Calculated properties

Task: estimate the r2SCAN+rVV10 result for the etch step (*O)2SiF2 + Cl2(g) → (*O)SiClF2 + *OCl (Cl2 breaking the Si-O back bond; once the site has reacted with 1 HF) on amorphous SiO2 with 1.4 free OH per nm² (at the Si that starts bonded to F at 1.58, F at 1.58, O at 1.59 and O at 1.61 Å, whose 1.61 Å bond breaks, 1.45 nm² cell) (remark: one patch of a glass that a learned potential made; one site of one small amorphous model; other bonds change too; the surface is metastable, as it has a lower form; charges from the smooth valence density).
Answer: total Bader charge of the gas-derived atoms at the transition state -0.29 e and overall Bader (AIM) charge on the atoms of gas-phase origin with the products adsorbed on the surface -0.54 e